1. Ba4ZnCuO6 [C2/m]: PBEsol (remark: doubtful) hole conductivity effective mass (directional harmonic mean) 2.230 m₀
2. strontium carbonate [R3m]: PBEsol hole conductivity effective mass (directional harmonic mean) 1.793 m₀, VRH shear modulus G 31.61 GPa, Young's modulus (Voigt–Reuss–Hill average) 79.80 GPa, elastic modulus C11 151.7 GPa, elastic modulus C12 46.72 GPa; vs measured: SrCO3 (strontianite (aragonite type), Pnma): shear modulus 32 GPa (single crystal, 298 K, aggregate from single-crystal stiffnesses, Brillouin spectroscopy)
3. Cs4Li4Te3Se [I4mm]: PBEsol hole conductivity effective mass (directional harmonic mean) 0.750 m₀, VRH shear modulus G 10.22 GPa, Young's modulus (Voigt–Reuss–Hill average) 25.60 GPa, elastic modulus C11 40.24 GPa, elastic modulus C12 2.06 GPa
4. GaTaO4 [Cmmm]: LDA hole conductivity effective mass (directional harmonic mean) 1.779 m₀, VRH shear modulus G 100.7 GPa, Young's modulus (Voigt–Reuss–Hill average) 262.7 GPa, Poisson's ratio (Hill) 0.304, longitudinal wave speed c_L in a polycrystal 6.616 km/s
5. LiTaPtCd [F-43m]: LDA hole conductivity effective mass (directional harmonic mean) 0.340 m₀
6. lithium zinc arsenide [P4/nmm]: PBEsol hole conductivity effective mass (directional harmonic mean) 0.252 m₀, VRH shear modulus G 21.34 GPa, Young's modulus (Voigt–Reuss–Hill average) 55.74 GPa, elastic modulus C11 126.6 GPa, elastic modulus C12 4.03 GPa
7. In2TeSSe [Cc]: TASK hole conductivity effective mass (directional harmonic mean) 0.671 m₀
8. SnGeSi4 [I-4m2]: r²SCAN hole conductivity effective mass (directional harmonic mean) 0.165 m₀
9. NaNbTe2 [P-6m2]: LDA (remark: doubtful) hole conductivity effective mass (directional harmonic mean) 0.979 m₀
10. In2HfCl2Br4 [C2/m]: r²SCAN hole conductivity effective mass (directional harmonic mean) 0.759 m₀
11. ZnAl2SnN4 [I-4]: mBJ hole conductivity effective mass (directional harmonic mean) 0.816 m₀
12. Sr2Sn [Fm-3m]: AK13 (remark: doubtful) hole conductivity effective mass (directional harmonic mean) 0.996 m₀
13. HfSe2Br2 [C2/m]: BEEF-vdW hole conductivity effective mass (directional harmonic mean) 2.507 m₀
14. Sr2SeH2 [I4/mmm]: LDA (VWN) (remark: doubtful) hole conductivity effective mass (directional harmonic mean) 0.905 m₀
15. LiFeTi2O6 [R3]: r²SCAN (remark: not the ground state) hole conductivity effective mass (directional harmonic mean) 2.035 m₀, largest atomic spin magnetic moment 4.017 Bohr magnetons
16. Al3GaS2Se4 [Cm]: PBEsol+D3(BJ) hole conductivity effective mass (directional harmonic mean) 0.483 m₀